First-principles data

## dissociation of adsorbed CH2CHCCH into adsorbed CH2CHCC and H on the Al/Ir-terminated IrAl(110) surface
rev-vdW-DF2 results
C–H distance in the transition state, breaking bond: 1.44 Å
magnitude of the TS imaginary frequency with the slab atoms held fixed: 778 cm^-1
net adsorbate charge at the transition state from Bader analysis: -0.72 e
zero-point energy contribution to the forward activation barrier: -0.16 eV

## amorphous TiO2 with 4.1 OH per nm², reaction C2H3O2* + H2 → AcOH + H* at a full inhibitor layer of acetic acid (bound by AcOH + OH* → C2H3O2* + H2O; 4.1 per nm²), 1.46 nm² cell
rev-vdW-DF2//r2SCAN+rVV10 results
remark: r2SCAN+rVV10 missed its lab check on layers' densities and losses; a higher saddle may lie on the way; one patch of a glass that a learned potential made
activation energy from the adsorbed state: 1.67 eV
energy of the transition state with respect to the separated reactants: 1.59 eV

## otherwise H-covered Si(110), band of the antisymmetric stretch of H bonded to two Si (one mode per cell) at the reacting site after the step Si2H5* → SiH* + SiH4(g) (at two bonded surface atoms (Si-Si2H5 and Si-H)), 1.3 nm² cell
PBEsol results
remark: not checked against measurements; the product may have lower forms
infrared intensity I⊥ (per cell, field perpendicular to the surface plane): 6.2 km/mol

## amorphous InGaZnO4 with 6.9 OH groups/nm², surface O atom (bonded to H and 2 Zn, and to Al of the adsorbate; donating an H bond to O; 1.3 Å below the adsorbate-free surface's top heavy atom) beside reacted AlEt3 (split into C4H10Al (on O) and C2H5 (on Ga)), coverage 0.86 per nm²
r2SCAN on r2SCAN+rVV10 geometries results
remark: one small patch, and a learned potential made the glass; the surface is metastable, as it has a lower form; other products may be lower
Bader effective charge of oxygen in the ground state: -1.43 e
Bader charge on O in the core-hole state, including the charge of the hole: -0.89 e